Calculated properties

At the hybrid DFT (HSE06) level, S on O's site in monoclinic HfO2 [P21/c] (on the O site with 3 Hf neighbours at a mean 2.08 Å, net spin 0 μB at charge +4 and 1 μB at charge +3, in a metastable form at charge +3) (remark: it has rearranged away from the named sites; the same atoms are lower as another defect; one charge is never the lowest (negative U); the host also self-traps holes; such energies were too low in their lab check) shows a vertical optical transition energy for hole ionization at q = +4 of 3.92 eV. According to HISS, interstitial C in β-Ga2O3 [C2/m] (net spin 0 μB at charge 0 and 1 μB at charge -1, in a metastable form at charge 0) (remark: a lower electronic state was found; such values missed their lab check) has a vertical electron photoionization energy of the defect in charge state -1 of 2.98 eV. According to hybrid DFT (HSE06), an Os substitutional on Si (Os_Si) in alpha-quartz silica [P3₂21] (net spin 3 μB at charge -1 and 2 μB at charge -2, in a metastable form at charge -2) (remark: such energies were too low in their lab check) has a vertical electron photoionization energy of the defect in charge state -2 of 1.69 eV and a vertical transition energy for radiative hole capture, initial charge state -2 of 6.13 eV. According to HISS, Co on Zr's site in monoclinic ZrO2 [P21/c] (net spin 4 μB at charge +1 and 5 μB at charge 0) (remark: the same atoms are lower as another defect; the spin is unsure; the host also self-traps holes; such values missed their lab check) has a vertical optical transition energy for hole ionization at q = +1 of 2.50 eV. At the HISS level, a vacancy–N defect pair (V_O–N_O) in IGZO (InGaZnO₄) [P2/m] (with its cations ordered, on the O site with 2 Ga + 2 Zn neighbours at a mean 1.99 Å and the O site with 2 Ga + 2 Zn neighbours at a mean 2.03 Å, net spin 1 μB at charge 0 and 0 μB at charge -1) (remark: one charge is never the lowest (negative U); such values missed their lab check) shows a vertical electron photoionization energy of the defect in charge state -1 of 1.87 eV and a vertical transition energy for radiative hole capture, initial charge state -1 of 2.18 eV. According to DD-r2SCAN, a S substitutional on Si (S_Si) in 4H-silicon carbide [P6₃mc] (on the quasi-cubic site of Si, net spin 1 μB at charge -1 and 0 μB at charge -2) (remark: such values missed their lab check) has a vertical electron photoionization energy of the defect in charge state -2 of 0.71 eV and a vertical transition energy for radiative hole capture, initial charge state -2 of 2.79 eV. According to DFT (r2SCAN), a Si substitutional on N (Si_N) in gallium nitride (GaN) (net spin 1 μB at charge +2 and 2 μB at charge +1, in a metastable form at charge +1) (remark: it has rearranged away from the named sites; one charge is never the lowest (negative U); the same atoms are lower as another defect; a lower electronic state was found; such energies were too low in their lab check) has a vertical electron photoionization energy of the defect in charge state +1 of 1.19 eV and a vertical transition energy for radiative hole capture, initial charge state +1 of 1.17 eV. At the DFT (r2SCAN) level, a H–P defect pair (Hᵢ–P_Si) in β-silicon nitride [P6₃/m] (net spin 0 μB at charge +2 and 1 μB at charge +1, in a metastable form at charge +1) (remark: one charge is never the lowest (negative U); the pair isn't bound at some charges; such energies were too low in their lab check) shows a vertical electron photoionization energy of the defect in charge state +1 of 3.41 eV and a vertical transition energy for radiative hole capture, initial charge state +1 of 1.58 eV.